Calculations on orthorhombic ZnSnO₂ [Imma, #74] with rev-vdW-DF2 yield a ΔH_f of -1.29 eV/atom.
With DFT (r2SCAN), we obtain for CaHfAg2Sn4 [P4/mmm] (remark: doubtful: it includes the strain energy of another functional's geometry) a ΔH_f of -0.20 eV/atom.
With DFT (PBEsol), we obtain for YSc3AlInAs6 [Pmm2] a ΔH_f of -0.88 eV/atom.
Calculations on Fe3Co3Ga2C [P4mm] with DFT (PBEsol) (remark: doubtful: it includes the strain energy of another functional's geometry) yield a ΔH_f of -0.13 eV/atom.
With DFT (PBE), we obtain for trigonal CuZnO₂ [P3m1, #156] a ΔH_f of -0.91 eV/atom.
Calculations on zinc-blende Sn₀.₅Ge₀.₅ with DFT (PBE) yield a ΔH_f of 0.03 eV/atom.
With DFT (PBE), we obtain for tetragonal Mn₃Co₂Ni [P4/mmm, #123] a ΔH_f of -0.04 eV/atom.
Calculations on trigonal InAl₂As₂Bi [P3m1, #156] with DFT (PBEsol) yield a ΔH_f of -0.13 eV/atom.
Calculations on MgCu2-type CaAl₂ with DFT (PBE) yield a ΔH_f of -0.33 eV/atom. In experiments on CaAl2 (Fd-3m), the formation enthalpy is -100 kJ/mol, or -0.346 eV/atom.
Calculations on tetragonal PtCuAl₄ [P4/mmm, #123] with SevenNet-l3i5 (machine-learned potential) yield a ΔH_f of -0.41 eV/atom.
Calculations on tetragonal PtNiGe [I-4m2, #119] with r²SCAN+rVV10 (remark: doubtful: it includes the strain energy of another functional's geometry) yield a ΔH_f of -0.31 eV/atom.
With revTPSS, we obtain for orthorhombic ordered Sn₀.₁₂₅Si₀.₈₇₅ [Pmm2, #25] (remark: doubtful: it includes the strain energy of another functional's geometry) a ΔH_f of 0.07 eV/atom.